Calculated properties

We ran binary-encounter-Bethe (BEB) theory on Hartree-Fock orbitals with an ωB97M-V threshold on gaseous AlH3 (name: aluminium trihydride) (remark: not checked against measurements) and found that its total electron-impact ionization cross section Q_ion(12 eV) is 0.196 Å², its total electron-impact ionization cross section Q_ion(15 eV) is 1.08 Å², its total electron-impact ionization cross section Q_ion(20 eV) is 2.51 Å², its total electron-impact ionization cross section Q_ion(30 eV) is 4.07 Å², its total electron-impact ionization cross section Q_ion(50 eV) is 4.81 Å² and its total electron-impact ionization cross section Q_ion(70 eV) is 4.69 Å².

When gaseous SnCl3Br (name: bromotrichlorotin) is calculated with binary-encounter-Bethe (BEB) theory on Hartree-Fock orbitals with an ωB97M-V threshold (remark: not checked against measurements), the total electron-impact ionization cross section Q_ion(12 eV) is 0.154 Å², the total electron-impact ionization cross section Q_ion(15 eV) is 1.74 Å², the total electron-impact ionization cross section Q_ion(20 eV) is 5.87 Å², the total electron-impact ionization cross section Q_ion(30 eV) is 11.1 Å², the total electron-impact ionization cross section Q_ion(50 eV) is 15.1 Å² and the total electron-impact ionization cross section Q_ion(70 eV) is 15.7 Å².

We ran binary-encounter-Bethe (BEB) theory on Hartree-Fock orbitals with an ωB97M-V threshold on gaseous ScHCl2 (name: dichlorohydridoscandium) (remark: not checked against measurements; Hartree-Fock's electronic state may differ from DFT's) and found that its total electron-impact ionization cross section Q_ion(12 eV) is 0.147 Å², its total electron-impact ionization cross section Q_ion(15 eV) is 1.46 Å², its total electron-impact ionization cross section Q_ion(20 eV) is 4.17 Å², its total electron-impact ionization cross section Q_ion(30 eV) is 7.34 Å², its total electron-impact ionization cross section Q_ion(50 eV) is 9.63 Å² and its total electron-impact ionization cross section Q_ion(70 eV) is 10.0 Å².

We ran binary-encounter-Bethe (BEB) theory on Hartree-Fock orbitals with an ωB97M-V threshold on gaseous SbF2Cl (name: chlorodifluoroantimony) (remark: not checked against measurements) and found that its total electron-impact ionization cross section Q_ion(12 eV) is 0.0459 Å², its total electron-impact ionization cross section Q_ion(15 eV) is 0.614 Å², its total electron-impact ionization cross section Q_ion(20 eV) is 2.12 Å², its total electron-impact ionization cross section Q_ion(30 eV) is 4.76 Å², its total electron-impact ionization cross section Q_ion(50 eV) is 7.20 Å² and its total electron-impact ionization cross section Q_ion(70 eV) is 7.93 Å².

When gaseous POCl2 (name: dichlorooxophosphorus) is calculated with binary-encounter-Bethe (BEB) theory on Hartree-Fock orbitals with an ωB97M-V threshold (remark: not checked against measurements), the total electron-impact ionization cross section Q_ion(12 eV) is 0.130 Å², the total electron-impact ionization cross section Q_ion(15 eV) is 0.680 Å², the total electron-impact ionization cross section Q_ion(20 eV) is 2.71 Å², the total electron-impact ionization cross section Q_ion(30 eV) is 5.90 Å², the total electron-impact ionization cross section Q_ion(50 eV) is 8.73 Å² and the total electron-impact ionization cross section Q_ion(70 eV) is 9.46 Å².

When gaseous MnBr2 (name: manganese dibromide) is calculated with binary-encounter-Bethe (BEB) theory on Hartree-Fock orbitals with an ωB97M-V threshold (remark: not checked against measurements; its ionization threshold is unsure; Hartree-Fock's electronic state may differ from DFT's), the total electron-impact ionization cross section Q_ion(12 eV) is 0.468 Å², the total electron-impact ionization cross section Q_ion(15 eV) is 2.54 Å², the total electron-impact ionization cross section Q_ion(20 eV) is 5.40 Å², the total electron-impact ionization cross section Q_ion(30 eV) is 8.70 Å², the total electron-impact ionization cross section Q_ion(50 eV) is 10.9 Å² and the total electron-impact ionization cross section Q_ion(70 eV) is 11.1 Å².

We ran binary-encounter-Bethe (BEB) theory on Hartree-Fock orbitals with an ωB97M-V threshold on gaseous PbO2 (name: lead dioxide) (remark: not checked against measurements; too low, as an outer core shell is left out) and found that its total electron-impact ionization cross section Q_ion(12 eV) is 0.112 Å², its total electron-impact ionization cross section Q_ion(15 eV) is 0.779 Å², its total electron-impact ionization cross section Q_ion(20 eV) is 2.19 Å², its total electron-impact ionization cross section Q_ion(30 eV) is 4.15 Å², its total electron-impact ionization cross section Q_ion(50 eV) is 5.84 Å² and its total electron-impact ionization cross section Q_ion(70 eV) is 6.32 Å².

When gaseous PH2(CF3) (name: (trifluoromethyl)phosphine) is calculated with binary-encounter-Bethe (BEB) theory on Hartree-Fock orbitals with an ωB97M-V threshold (remark: not checked against measurements), the total electron-impact ionization cross section Q_ion(12 eV) is 0.122 Å², the total electron-impact ionization cross section Q_ion(15 eV) is 0.540 Å², the total electron-impact ionization cross section Q_ion(20 eV) is 1.66 Å², the total electron-impact ionization cross section Q_ion(30 eV) is 4.07 Å², the total electron-impact ionization cross section Q_ion(50 eV) is 6.58 Å² and the total electron-impact ionization cross section Q_ion(70 eV) is 7.48 Å².

We ran binary-encounter-Bethe (BEB) theory on Hartree-Fock orbitals with an ωB97M-V threshold on gaseous CoH2F (name: fluorodihydridocobalt) (remark: not checked against measurements; its ionization threshold is unsure; Hartree-Fock's electronic state may differ from DFT's; a ground state's spin is unsure; a species has a lower, rearranged form) and found that its total electron-impact ionization cross section Q_ion(12 eV) is 0.119 Å², its total electron-impact ionization cross section Q_ion(15 eV) is 0.406 Å², its total electron-impact ionization cross section Q_ion(20 eV) is 1.33 Å², its total electron-impact ionization cross section Q_ion(30 eV) is 2.85 Å², its total electron-impact ionization cross section Q_ion(50 eV) is 4.30 Å² and its total electron-impact ionization cross section Q_ion(70 eV) is 4.85 Å².

When gaseous MoF3Cl3 (name: trichlorotrifluoromolybdenum) is calculated with binary-encounter-Bethe (BEB) theory on Hartree-Fock orbitals with an ωB97M-V threshold (remark: not checked against measurements; Hartree-Fock's electronic state may differ from DFT's), the total electron-impact ionization cross section Q_ion(12 eV) is 0.0253 Å², the total electron-impact ionization cross section Q_ion(15 eV) is 0.686 Å², the total electron-impact ionization cross section Q_ion(20 eV) is 3.18 Å², the total electron-impact ionization cross section Q_ion(30 eV) is 7.84 Å², the total electron-impact ionization cross section Q_ion(50 eV) is 12.4 Å² and the total electron-impact ionization cross section Q_ion(70 eV) is 13.8 Å².

When gaseous BCl3(NMe3) (name: trichloro(trimethylamine)boron) is calculated with binary-encounter-Bethe (BEB) theory on Hartree-Fock orbitals with an ωB97M-V threshold (remark: not checked against measurements), the total electron-impact ionization cross section Q_ion(12 eV) is 0.400 Å², the total electron-impact ionization cross section Q_ion(15 eV) is 2.34 Å², the total electron-impact ionization cross section Q_ion(20 eV) is 6.87 Å², the total electron-impact ionization cross section Q_ion(30 eV) is 13.7 Å², the total electron-impact ionization cross section Q_ion(50 eV) is 19.6 Å² and the total electron-impact ionization cross section Q_ion(70 eV) is 20.9 Å².

When gaseous CF3NO (name: trifluoronitrosomethane) is calculated with binary-encounter-Bethe (BEB) theory on Hartree-Fock orbitals with an ωB97M-V threshold (remark: not checked against measurements), the total electron-impact ionization cross section Q_ion(12 eV) is 0.0660 Å², the total electron-impact ionization cross section Q_ion(15 eV) is 0.263 Å², the total electron-impact ionization cross section Q_ion(20 eV) is 0.676 Å², the total electron-impact ionization cross section Q_ion(30 eV) is 2.49 Å², the total electron-impact ionization cross section Q_ion(50 eV) is 4.91 Å² and the total electron-impact ionization cross section Q_ion(70 eV) is 6.04 Å².